## O₂ molecule at an interstitial site in amorphous InGaZnO with an In:Ga:Zn ratio of 1:1:2, next to a void, where at charge 0 it settles as triplet-state O₂, both O atoms lacking metal bonds, Fermi level at the bottom of the conduction band, O₂ gas as the reference state
HISS results
remark: a learned potential made the glass; not checked against measurements, and a related check on crystals missed; without dispersion; one site in one model
E_f (q = 0): 0.37 eV
E_f (q = -1): -0.33 eV
E_f (q = -2): -1.16 eV

## Y on Hf's site near the interface of monoclinic HfO2(001) on amorphous SiO2, interface 2 + 0.9 Å into m-HfO₂, 7 oxygen neighbours
r2SCAN results
remark: one site in one model; the same calculation in HSE06 missed its lab check
Hubbard U of the defect level, U_eff, with q = 0 as the middle charge state: 0.26 eV